DFT results

ZrGa2-type TiAl₂ | DFT (PBE) | DOS within ~0.4 eV of EF: 0.477 states/eV per atom
Mg2Mn2N (Cmmm), Cu substituting for Mn (12-fold site), 1 in 12 | DFT (PBEsol) | DOS within ~0.4 eV of EF: 0.618 states/eV per atom | spin polarisation near the Fermi level: -6.11 % | net spin magnetization integrated over the cell: 3.858 μ_B | maximum spin magnetic moment on a single atom: 3.842 μ_B
cubic Mo₃Sb₇ (Im-3m) | DFT (PBEsol) (remark: doubtful) | DOS within ~0.4 eV of EF: 0.706 states/eV per atom
tetragonal Ru₂Al₃ (I4/mmm), Ga_Al center (next to 9 Al and 5 Ru), 16.7% Ga | PW91 | DOS within ~0.4 eV of EF: 0.355 states/eV per atom